DFT results

crystal, symmetry, method, average volume per atom [Å^3/atom]
Nb2AlC MAX phase, P63/mmc, PBE, 14.7